La$_{4}$N$_{3}$ (C2/m, no. 12), (201) face by r²SCAN+rVV10 → surface energy 0.92 J/m2
HfTiN (P-3m1), (0001) surface by DFT-r2SCAN → surface energy 2.31 J/m2
Ba$_{3}$Ca$_{2}$O$_{12}$SrW$_{2}$ (P1, no. 1), (112) face by DFT-r2SCAN → surface energy 1.05 J/m2
CuSi$_{2}$Zr$_{2}$ (C2/m, no. 12), (001) face by DFT-r2SCAN → surface energy 1.91 J/m2
Mn$_{3}$SiW$_{2}$ (P6$_{3}$/mmc, no. 194), (10$\bar{1}$3) face by DFT-r2SCAN → surface energy 2.92 J/m2
N$_{8}$Y$_{5}$Zr$_{3}$ (R$\bar{3}$m, no. 166), (01$\bar{1}$2) face by DFT-r2SCAN → surface energy 1.32 J/m2
Ca$_{3}$Ge$_{4}$Ir$_{4}$ (I$\bar{4}$3m, no. 217), (110) face by DFT-PBEsol → surface energy 1.39 J/m2
Rh$_{3}$Ti (Pm$\bar{3}$m, no. 221), (221) face by DFT-r2SCAN → surface energy 2.53 J/m2
chalcopyrite GeP$_{2}$Zn, (102) face by r²SCAN+rVV10 → surface energy 1.08 J/m2
Ca16CrSi7O32 (P1), (001) surface by DFT-r2SCAN → surface energy 1.02 J/m2
O$_{6}$Sc$_{5}$ (C2/m, no. 12), (11$\bar{1}$) face by r²SCAN+rVV10 → surface energy 1.53 J/m2
Al$_{2}$Ru (I4/mmm, no. 139), (105) face by DFT-r2SCAN → surface energy 2.04 J/m2